DFT results

Task: estimate the the RPA on a second structure type (on r2SCAN's orbitals) result for CdNaAs (No. 129) (type: half-Heusler).
Answer: ΔE<sub>RPA</sub> (half-Heusler) 29 meV atom⁻¹ and abs(E<sub>RPA</sub> − E<sub>RPA</sub>(half-Heusler)) 29 meV atom⁻¹

Q: What does the RPA on a second structure type (on r2SCAN's orbitals) give for NaRaP (P-62m)?
A: The ΔE<sub>RPA</sub> (half-Heusler) is 68 meV atom⁻¹ and the abs(E<sub>RPA</sub> − E<sub>RPA</sub>(half-Heusler)) is 68 meV atom⁻¹.

Q: What does the RPA on a second structure type (on r2SCAN's orbitals) give for LiNaTe (No. 129) (type: half-Heusler)?
A: The ΔE<sub>RPA</sub> (half-Heusler) is 70 meV atom⁻¹ and the abs(E<sub>RPA</sub> − E<sub>RPA</sub>(half-Heusler)) is 70 meV atom⁻¹.